Computed values

## (101) face of alpha-cristobalite SiO2 carrying 4.9 hydroxyls per square nanometre as single silanols, O atom (in C3H11HfO6Ti; bonded to C and Ti; one of 2 alike) of the adsorbed product of the step Hf-O-H* + Ti(OMe)4 → Hf-O-Ti(OMe)3* + MeOH (earlier: HfCl4 binds at O-H and loses Cl as HCl, then H2O replaces the grafted group's Cl with OH, releasing HCl (three times)), 0.61 nm⁻² coverage
PBEsol ΔSCF on r2SCAN+rVV10 geometries results
remark: its lab check passed, but had no case like this; the product may have lower forms
O 1s core ionization energy (relative to the vacuum level of the surface with no adsorbate, calibrated using one experimental peak): 537.61 eV
O 1s binding energy shift relative to the substrate peak: -0.33 eV